First-principles data

PBEsol ΔSCF on HSE06 geometries predicts that a Zr atom (bonded to 5 O at 1.97 to 2.81 Å; 3.9 Å from the defect's centre; 2.3 Å into the amorphous Hf0.5Zr0.5O2 from the interface) at an O vacancy (charge -2; 5.6 Å into the amorphous Hf0.5Zr0.5O2 from the interface) in a stack of non-crystalline Hf0.5Zr0.5O2 layer over a non-crystalline SiO2 underlayer (remark: atoms' shifts narrowly missed their lab check; one small model of the interface; includes a wider rearrangement of the stack) has a change in the same atom's Zr 3d binding energy on introducing the defect of -1.82 eV, a Zr 3d core-level shift in the initial-state approximation, with respect to the same atom in the absence of the defect of -1.11 eV and a final-state relaxation contribution to the Zr 3d BE shift vs. the same atom with no defect of -0.71 eV.